DFT results

Within G0W0 with spin-orbit coupling, elpasolite Cs2NaBiF6 (Fm-3m) is found to have a calculated E_gap of 7.21 eV.
BaSrTi2O6 (BST50) (R3m) was studied in evGW0, where its calculated E_gap equals 4.42 eV. Experimentally, Ba0.5Sr0.5TiO3 (alloy, Pm-3m) has an optical gap of 3.96 eV (film).
Within hybrid DFT (HSE06), ZnAl2SnAs4 (I-4) is found to have a calculated E_gap of 1.50 eV.
Within DFT (r2SCAN), RbLiZnS2 (I-4m2) is found to have a calculated E_gap of 3.13 eV.